1. Hf2TeSeH2Br2 (Pm): r2SCAN+D3(BJ) atomic volume 19.8 Å³ per atom
2. NiGe (P2₁3), +2% uniaxial deformation along [111]: PBEsol computed energy band gap 0.00 eV
3. PuIn (P4/mmm): WC DOS within ~0.4 eV of EF 2.328 states/eV per atom, spin polarization P close to the Fermi level 78.07 %, largest atomic spin magnetic moment 5.119 μB
4. NaH (Fm-3m): GW (G0W0 from PBE) computed energy band gap 6.12 eV
5. Fe₃Co₄Ga₂ (P3̄m1): r²SCAN magnetization M 1.51 Bohr magnetons per atom
6. Ba₂IrO₄ (I4/mmm), ε_biax = +2% in the (001) plane: r2SCAN+SOC DOS within ~0.2 eV of EF 0.484 states/eV per atom, E_strained − E_unstrained 10.21 meV per atom, mean in-plane stress σ∥ (positive = tensile) 4.969 GPa
7. Ba₂FePbO₆ (Fm3̄m), P = 9 GPa: HSE06 (remark: not the ground state) DOS within ~0.2 eV of EF 0.088 states/eV per atom, spin polarization P close to the Fermi level 100 %, largest atomic spin magnetic moment 3.595 μB
8. BaLuCuCoO5 (P4mm): MACE-MPA-0 (machine-learned potential) lowest optical phonon frequency at Γ (imaginary shown as negative) 70.63 cm⁻¹
9. NpOs2Si2 (I4/mmm): optB86b-vdW+SOC DOS within ~0.2 eV of EF 1.367 states/eV per atom, largest atomic spin magnetic moment 2.659 μB, magnitude of the largest atomic orbital magnetic moment 3.045 μB
10. alpha-WSnO₄, +4.5% shear, axes [001] and [100]: HSE06 computed energy band gap 2.26 eV; vs expt.: unstrained WSnO4 (α (orthorhombic), Pnna): band gap 1.7 eV (indirect, approximate)
11. ordered W₀.₇₅Mo₀.₂₅O₃ (I4mm), +2.4% uniaxial deformation along [100]: LAK strong-absorption onset (α = 10 μm⁻¹) 2.034 eV, reflectivity R(λ = 589 nm) 24.50 %, index of refraction n for 589 nm light 2.858, index of refraction n for 193 nm light 1.468, Im(ñ) at 193 nm 0.879
12. LaAlTiO₅ (C2/c), +3% equibiaxial strain in (001), other strain components zero: mBJ computed energy band gap 3.91 eV
13. MnGeSe4 (C2/m), spins alternating (110) planes: rVV10 magnetization M 0.00 Bohr magnetons per atom
14. Hf₂Zr₂CrN₅ (Immm), ferromagnetic order: HISS DOS within ~0.4 eV of EF 0.210 states/eV per atom, spin polarization P close to the Fermi level -1.34 %, largest atomic spin magnetic moment 3.061 μB
15. YSc₃Sb₃Te (Imma): PBEsol enthalpy of formation -1.08 eV per atom
16. FeRh₂Ge (Fm3̄m): LDA enthalpy of formation -0.23 eV per atom
17. ordered Ga₀.₅Al₀.₅N (Cm), ε_biax = -1.6% in the (001) plane: PET-MAD-S 1.6 (machine-learned potential) atomic volume 10.7 Å³ per atom
18. Pt2Ni3B2 (C2/m): LDA (remark: doubtful: it includes the strain energy of another functional's geometry) enthalpy of formation -0.26 eV per atom
19. Ti₂SnN (P6₃/mmc), ε_biax = -2% in the (0001) plane: N12 DOS within ~0.2 eV of EF 0.718 states/eV per atom, E_strained − E_unstrained 6.268 meV per atom, mean in-plane stress σ∥ (positive = tensile) -2.499 GPa
20. Mn₂Fe₃Co₂ (Cm), +3.6% shear, axes [010] and [001]: PET-OMat-S (machine-learned potential) E_strained − E_unstrained 3.289 meV per atom, τ 2.605 GPa
21. PdPt₄Ni₃ (I4/mmm), ε_biax = +1% in the (110) plane: r²SCAN DOS within ~0.2 eV of EF 0.878 states/eV per atom, spin polarization P close to the Fermi level -56.03 %, largest atomic spin magnetic moment 1.038 μB
22. Ir3Ni3Cd2 (Pmmm): r²SCAN bulk modulus B 192 GPa
23. ZrTeBrI (R3m): r2SCAN+rVV10+SOC (remark: doubtful) electron band mass 1.79 m0
24. TiW2Al6 (C222), at 12 GPa: PET-OMAD-S (machine-learned potential) atomic volume 14.3 Å³ per atom
25. FeGaO₃ (P6₃/mmc), AFM ↑↓↑↓: HSE06 largest atomic spin magnetic moment 4.257 μB, energy relative to the FM-initialized state -0.297 meV per Fe atom; vs expt.: FeGaO3 (Pc2_1n, Pna21): ordered moment 4.5 μB (for Fe, Fe2 site)
26. ordered Sc₀.₂In₀.₆Al₀.₂N (Imm2): mBJ directional harmonic mean hole mass ⟨1/mh*⟩⁻¹ 0.897 m0
27. SiSb₂Te₄ (R3m), R3m ordering, 10% unlike pairs: rev-vdW-DF2 enthalpy of formation -0.01 eV per atom
28. MnRh₂Cd₄ (P4/mmm), lattice parameters set to MnRh₂Ga₄ values: HSE06 DOS within ~0.4 eV of EF 0.339 states/eV per atom, largest atomic spin magnetic moment 4.191 μB
29. V₂MoCrN₄ (P6̄m2): TM DOS within ~0.2 eV of EF 0.487 states/eV per atom
30. Y₇LuC₃N (R3m), P = 1.5 GPa: r²SCAN cell length a 7.108 Å, c-axis length 17.89 Å, calculated density 5.392 g cm⁻³, avg. NN distance rNN 2.435 Å, smallest first-neighbour distance of carbon 2.407 Å, d_max from C to its first coordination shell 2.475 Å
31. α-PbO2 (Pbcn), -1.6% uniaxial strain along [100]: HSE06 computed energy band gap 0.18 eV; vs expt.: unstrained PbO2 (β, P42/mnm): optical gap 1.7 eV
32. V₄AuAlB₂ (P6̄m2), lattice parameters set to V₄AuAlC₂ values: PBEsol second-order elastic constant C33 367.4 GPa, second-order elastic constant C44 124.4 GPa, Poisson's ratio (Voigt–Reuss–Hill average) 0.281, longitudinal wave speed cL in a polycrystal 6.792 km/s, aggregate shear-wave velocity VS 3.748 km/s, ΘD (elastic) 544.5 K